First-principles data

| Compound | Case | Functional | Remark | Result |
|---|---|---|---|---|
| the reaction BH3* + F* → BH2* + HF* on Mo(110) precovered with 7.1 F per nm² | 1.12 nm² cell | optB88-vdW//rev-vdW-DF2 | the same calculation in rev-vdW-DF2 missed its lab check on clean surfaces' barriers; the layer rearranges into a higher form than its reference, and a lower one may exist | activation barrier from the separately adsorbed reactants 1.53 eV; energy of the transition state less that on the clean surface, both relative to the gas 0.68 eV |
| cyclo[CH(O)CHCHCHCH](ads) + O(ads) → cyclo[CCH(O)CHCHCH](ads) + OH(ads) on Rh(211) | - | r2SCAN+rVV10//rev-vdW-DF2 | the same calculation in rev-vdW-DF2 missed its lab check; the slab's lower magnetic state isn't used | activation barrier from the separately adsorbed reactants 1.39 eV |
| CH₂C(C)CH₂* + O* -> CH₂C(C)CH* + OH* on Ru (101̄1) | - | rev-vdW-DF2 | this method missed its lab check | activation barrier from the separately adsorbed reactants 1.59 eV |
| reaction H2O* + O* → 2 OH* on Si-terminated hexagonal MoSi2(10-11) | - | RPBE//rev-vdW-DF2 | - | activation barrier from the separately adsorbed reactants 0.30 eV |
| formation of CH₃CH(CH₃)CH₃* and TiF₃* from Ti(CH₃CH(CH₂)CH₃)F₃* and H* on the Al termination of Al₃Ti(110) | - | RPBE//rev-vdW-DF2 | - | activation barrier from the separately adsorbed reactants 0.44 eV |
| reaction Ir(Me-amd)(CO)2* + O* → Ir(Me-amd)(CO)* + CO2* on Ir(111) | Me-amd: N,N'-dimethylacetamidinate | RPBE//rev-vdW-DF2 | - | activation barrier from the separately adsorbed reactants 1.81 eV |
| the reaction SiH4* + Cl* → SiH3* + HCl* on Si/Ti-terminated Ti5Si3(0001) | - | optB88-vdW//rev-vdW-DF2 | the same calculation in rev-vdW-DF2 missed its lab check; the program warned about an electronic state | activation barrier from the separately adsorbed reactants 3.15 eV |
| reaction of adsorbed WOF₄ with adsorbed SiH₃ to form adsorbed WOF₃ and SiH₃F on W(110) | - | RPBE//rev-vdW-DF2 | - | activation barrier from the separately adsorbed reactants 0.59 eV |